| crystal | space group | case | method | remark | electron effective mass [electron masses] | lab value |
|---|---|---|---|---|---|---|
| cotunnite-type tin dichloride | Pnma, #62 | +4.5% biaxial strain in the (100) plane | rev-vdW-DF2 | doubtful | 1.18 | - |
| CdS | P63mc | - | GGA-PBEsol | - | 0.11 | CdS (phase not stated): electron mass = 0.2 m_e (isotropic) |
| Li2InScO4 | P-3m1 | - | GGA-PBEsol | - | 0.40 | - |
| Ba2SrTi3O9 | Pm, #6 | - | GGA-PBEsol | - | 0.66 | - |
| InGaZnO4 | R3m | -2.4% uniaxial strain along [0001] | GGA-PBEsol | doubtful: the differences between the cells may be largely numerical noise or rounding | 0.19 | unstrained InGaZnO4 (amorphous): electron mass = 0.34 m_e |
| CdZn2Ga2O6 | R3m, #160 | on the lattice of CdZn2In2O6 | GGA-PBEsol | doubtful: the gap is so narrow that the bands may be inverted | 0.08 | - |
| La2LuAlO6 | Pm, #6 | - | GGA-PBE | - | 0.58 | - |
| tetragonal PbTiO3 | P4mm | +1.5% biaxial strain in the (001) plane, other dimensions held | revTPSS | doubtful: the result may have an error that comes from the set-up or the analysis | 0.84 | - |